Computed values

Q: What does r2SCAN molecular dynamics give for a recoiling Si atom in Si3N4 (β-Si3N4 structure, bonded to 4 N, 182-atom cell at 0 K, kicked along [-0.54 0.06 0.49 -1], 34° from pointing at a bonded neighbour, on a line that passes 0.3 Å from the Si atom 3.0 Å ahead, one trajectory after a recoil of 97.2 eV)?
A: The kinetic energy of the struck atom (at 412.7 fs) is 0.11 eV.

Q: What does r2SCAN molecular dynamics give for the Ga recoil in gallium mononitride (GaN) (space group No. 186) (wurtzite phase, 42.8 eV PKA bonded to 4 N, 192 atoms, T = 0 K, launched ~3° off [0001] and 3° off the vector to a bonded neighbor, aimed to miss the N atom 1.9 Å ahead by 0.1 Å, one MD run)?
A: The kinetic energy of the struck atom (at 5.17 fs) is 36.87 eV, the kinetic energy of the struck atom (at 8.34 fs) is 24.86 eV, the kinetic energy of the struck atom (at 11.91 fs) is 15.69 eV, the kinetic energy of the struck atom (at 17.6 fs) is 11.39 eV, the kinetic energy of the struck atom (at 25.89 fs) is 7.89 eV and the kinetic energy of the struck atom (at 38.15 fs) is 0.84 eV.

Task: estimate the r2SCAN molecular dynamics result for a recoiling As atom in InGaAs2 (CuAu-ordered zinc blende structure, bonded to 2 Ga and 2 In, 144-atom cell at 0 K, kicked along [1 -0.03 0.14], 47° from pointing at a bonded neighbour, on a line that passes 1.8 Å from the Ga atom 4.5 Å ahead, one trajectory after a recoil of 11.9 eV).
Answer: kinetic energy of the struck atom (at 678.45 fs) 0.07 eV

Q: What does r2SCAN molecular dynamics give for the S recoil in tungsten(IV) sulfide (WS$_{2}$) (2H, 3-fold W-coordinated PKA, 150 atoms, T = 0 K, r2SCAN+rVV10 lattice constants, PKA direction [0.7 0.3 -1 0.48] at 31° to a bond, impact parameter 0.8 Å on the S atom 4.4 Å ahead, one run, E$_{PKA}$ = 56.3 eV)?
A: The kinetic energy of the struck atom (at 39.24 fs) is 15.73 eV, the kinetic energy of the struck atom (at 58.14 fs) is 9.62 eV, the kinetic energy of the struck atom (at 89.43 fs) is 0.19 eV, the kinetic energy of the struck atom (at 133.63 fs) is 1.98 eV, the kinetic energy of the struck atom (at 197.01 fs) is 2.17 eV and the kinetic energy of the struck atom (at 293.95 fs) is 1.68 eV.

Q: What does r2SCAN molecular dynamics give for the S recoil in molybdenum(IV) sulfide (MoS$_{2}$) (2H, 3-fold Mo-coordinated PKA, 150 atoms, T = 0 K, r2SCAN+rVV10 lattice constants, PKA direction [-0.11 -0.89 1 -0.55] at 104° to a bond, impact parameter 1.1 Å on the S atom 4.7 Å ahead, one run, E$_{PKA}$ = 14.3 eV)?
A: The kinetic energy of the struck atom (at 39.93 fs) is 3.97 eV, the kinetic energy of the struck atom (at 61.12 fs) is 1.29 eV, the kinetic energy of the struck atom (at 90.46 fs) is 1.49 eV, the kinetic energy of the struck atom (at 132.38 fs) is 1.28 eV, the kinetic energy of the struck atom (at 200.55 fs) is 0.40 eV and the kinetic energy of the struck atom (at 295.64 fs) is 0.54 eV.

Q: What does r2SCAN molecular dynamics give for the Si recoil in carborundum (SiC) (space group No. 186) (4H polytype, one of its inequivalent sites, bonded to 4 C, 192-atom supercell, 0 K, PKA direction about 3° from [11$\bar{2}$0] and 37° from pointing at a bonded neighbour, trajectory 0.2 Å off the Si atom 3.1 Å ahead, a single simulation with 56.3 eV given to the recoil)?
A: The kinetic energy of the struck atom (at 36.87 fs) is 1.90 eV, the kinetic energy of the struck atom (at 55.42 fs) is 0.70 eV, the kinetic energy of the struck atom (at 83.25 fs) is 0.09 eV, the kinetic energy of the struck atom (at 124.05 fs) is 0.99 eV, the kinetic energy of the struck atom (at 184.47 fs) is 0.53 eV and the kinetic energy of the struck atom (at 277.3 fs) is 0.19 eV.

Task: estimate the r2SCAN molecular dynamics result for the F recoil in aluminum trifluoride (AlF$_{3}$) (α-AlF$_{3}$, 2 Al neighbours, 176-atom supercell at 0 K, PKA direction ≈3° from [$\bar{1}$010], 78° from the closest bond direction, impact parameter 0.2 Å with the F atom 3.4 Å ahead, single trajectory at E$_{PKA}$ = 20.6 eV).
Answer: kinetic energy of the struck atom (at 340.92 fs) 0.13 eV

Task: estimate the r2SCAN molecular dynamics result for the Si recoil in silicon(IV) oxide (SiO$_{2}$) (α-quartz type, PKA coordinated by 4 O, 180-atom supercell, 0 K, recoil direction [0.27 -1 0.73 -0.64], 49° from the direction to a bonded neighbor, impact parameter 1.2 Å with the O atom 3.3 Å ahead, PKA energy 35.7 eV, single trajectory).
Answer: kinetic energy of the struck atom (at 36.33 fs) 2.75 eV, kinetic energy of the struck atom (at 56.17 fs) 0.16 eV, kinetic energy of the struck atom (at 81.84 fs) 0.95 eV, kinetic energy of the struck atom (at 124.63 fs) 0.69 eV, kinetic energy of the struck atom (at 185.98 fs) 1.19 eV and kinetic energy of the struck atom (at 275.88 fs) 0.21 eV

Task: estimate the r2SCAN molecular dynamics result for the O recoil in indium gallium zinc oxide (InGaZnO$_{4}$) (layered, Ga/Zn-ordered, axes b < a < c, PKA bonded to 2 Ga and 2 Zn, 182-atom supercell, 0 K, recoil along [-0.03 -1 -0.16], 44° from the closest bond direction, impact parameter 0.7 Å to the Ga atom 3.9 Å ahead, single trajectory, recoil energy 17.2 eV) (remark: may be off, as a trajectory didn't conserve energy well).
Answer: kinetic energy of the struck atom (at 3.12 fs) 15.82 eV, kinetic energy of the struck atom (at 3.91 fs) 15.06 eV, kinetic energy of the struck atom (at 5.5 fs) 13.20 eV, kinetic energy of the struck atom (at 8.9 fs) 10.23 eV, kinetic energy of the struck atom (at 12.78 fs) 8.72 eV and kinetic energy of the struck atom (at 19.33 fs) 5.89 eV

Task: estimate the r2SCAN molecular dynamics result for the Hf recoil in hafnium dioxide (HfO$_{2}$) (baddeleyite structure, monoclinic, a < b < c, β = 99°, O coordination 7, 192 atoms at 0 K, recoil vector about 3° from [001], angle to nearest bond 31°, passing the O atom 1.8 Å ahead at a distance of 1.1 Å, individual MD run with 39.1 eV given to the struck atom).
Answer: kinetic energy of the struck atom (at 93.3 fs) 1.75 eV, kinetic energy of the struck atom (at 139.5 fs) 0.05 eV, kinetic energy of the struck atom (at 205.9 fs) 0.13 eV, kinetic energy of the struck atom (at 308.85 fs) 0.04 eV, kinetic energy of the struck atom (at 462.59 fs) 0.26 eV and kinetic energy of the struck atom (at 695.09 fs) 0.21 eV

Task: estimate the r2SCAN molecular dynamics result for the B recoil in boron nitride (BN) (h-BN structure, bonded to 3 N, 192-atom cell, 0 K, r2SCAN+rVV10 lattice parameters, PKA direction [-1 0.31 0.69 0.57] in four-index notation, 47° off-bond, 0.8 Å impact parameter on the N atom 4.0 Å ahead, individual trajectory, recoil energy 42.8 eV).
Answer: kinetic energy of the struck atom (at 2.04 fs) 37.74 eV, kinetic energy of the struck atom (at 3.29 fs) 33.48 eV, kinetic energy of the struck atom (at 4.62 fs) 31.29 eV, kinetic energy of the struck atom (at 6.97 fs) 27.90 eV, kinetic energy of the struck atom (at 10.51 fs) 22.96 eV and kinetic energy of the struck atom (at 15.06 fs) 5.00 eV

Q: What does r2SCAN molecular dynamics give for the Si recoil in ordered Si$_{0.5}$Ge$_{0.5}$ (space group No. 216) (primary knock-on atom with 4 bonds to Ge, given 29.7 eV of kinetic energy along [-1 0.15 0.55], 46° from head-on with a bonded neighbor, aimed 1.1 Å wide of the Ge atom 4.5 Å ahead, one 144-atom simulation at 0 K)?
A: The kinetic energy of the struck atom (at 37.41 fs) is 6.24 eV, the kinetic energy of the struck atom (at 56.52 fs) is 2.17 eV, the kinetic energy of the struck atom (at 82.46 fs) is 0.44 eV, the kinetic energy of the struck atom (at 125.42 fs) is 0.24 eV, the kinetic energy of the struck atom (at 185.04 fs) is 0.59 eV and the kinetic energy of the struck atom (at 279.22 fs) is 0.36 eV.